At the PBE+D3 level, tetragonal Al2AsSb in P-4m2 shows an effective mass of electrons of 0.15 mₑ.